First-principles data

When O4ReRu (C2/m, monoclinic) is calculated with DFT-r2SCAN, the density is 9.14 g/cm³, the cohesive energy is 5.64 eV/atom and the states at Fermi level is 0.314 per eV per atom.